When LaBaSbSe (R3m) is calculated with HSE06, the V/N is 36.0 Å³/atom.

We ran AMSET without the carriers' screening of phonons (r²SCAN's bands fitted to HSE06's, with spin-orbit coupling) on Au2SbAsTe2 (P2_1/c) (temperature: 600, bands: hse06, carriers: electrons, doping: 19) and found that its S (AMSET, ne = 10¹⁹ cm⁻³, T = 600 K) is -376 uV/K, its peak n-type thermoelectric power factor S²σ at 600 K from AMSET is 179.7 μW/(cm K²), its AMSET power factor at 600 K and optimal electron doping along the most favourable axis is 263.7 μW/(cm K²), its n-type power factor anisotropy at 600 K (AMSET, best-axis peak over worst-axis value at the same doping) is 2.1 and its maximum n-type thermoelectric figure of merit at 600 K for an assumed κL is 2.91.

We ran r²SCAN+rVV10 on MgZnSe2 (R3m) and found that its density is 4.25 g/cm3, its energy relative to competing phases is 25 meV atom⁻¹ and its cohesive energy Ec is 3.35 eV atom⁻¹.

When Cd3O2S (Cc) is calculated with HSE06, the theoretical min. direct gap is 1.15 eV, the bandgap calculated with spin–orbit coupling (SOC) is 1.15 eV, the density is 5.90 g/cm3 and the energy relative to competing phases is 52 meV atom⁻¹.